U5ON3 in #156
functional: DFT-r2SCAN
remark: the crystal is unstable
−ΔE for reaction with Fe(s): 0.00 eV per atom